First-principles data

| formula | space group | system | theory | surface relaxation Δz of the outer Zn atoms (relative to the slab center, outward positive) [Å] | surface relaxation Δz of the outer Al atoms (relative to the slab center, outward positive) [Å] |
|---|---|---|---|---|---|
| AlZn$_{2}$Rh$_{4}$Ti(001) surface | P4/mmm, No. 123 | terminated by half a plane of ZnAl over 2 Rh | r²SCAN | -0.07 | -0.35 |